DFT results

According to r2SCAN ΔSCF on r2SCAN+rVV10 geometries, a Mo atom (in F6Mo; bonded to 6 F, and to O of the surface) of reacted MoF6 (turned into F6MoO (with O from the slab, on Zn)) on hydroxylated hexagonal (wurtzite) ZnO(10-10) with terminal OH at 3.0, bridging OH at 3.0 and H2O at 3.0 per nm² (adsorbate coverage of 0.75 per nm²) (remark: not checked against measurements; other products may be lower; less sure for a transition metal in a compound) has a ΔBE_initial(Mo 3d5/2) vs. Mo bonded to 6 F in MoF6(g) of -3.19 eV.